DFT results

Ca5SrS6 (010) surface (C2/m), 18.1 Å film by HSE06 => ionization energy 5.07 eV
GaNa4I5 (110) surface (C2/m), 8.6 Å film by HISS => ionization energy 6.16 eV
SnCdK2S4 (100) surface (I-4), 7.2 Å film by vdW-DF2 => ionization energy 5.94 eV
InGa3Se3S, sheet by PBEsol => ionization energy 5.98 eV
Hf2ZrS4Se2, neutral S vacancy (site 3 of 4) in a sheet, 27-atom cell by HSE06 (remark: doubtful) => ionization energy 4.99 eV
AlGaAsSb (010) surface (Pmc21), 14.4 Å film by HSE06 => ionization energy 4.99 eV
B2NP (100) surface (Pmn21), 12.9 Å film by r²SCAN+D3(BJ)-ATM => ionization energy 5.17 eV
GaBi3O6 (001) surface (P21/c), 8.1 Å film by LDA => ionization energy 5.43 eV